Calculated properties

HfTi3N2 (P4mm), +0.75% uniaxial strain along [001]
functional: HSE06
calculated energy gap: 0.0 eV

triclinic C₁₀H₆S₂ (P1̄, no. 2)
functional: evGW0@r2SCAN
calculated energy gap: 4.8 eV